Calculated properties

| Formula | Symmetry | Functional | Lattice parameter a [Å] | Cell length c [Å] |
|---|---|---|---|---|
| Mn2CoGe | P4/mmm, No. 123 | PBEsol | 3.576 | 3.615 |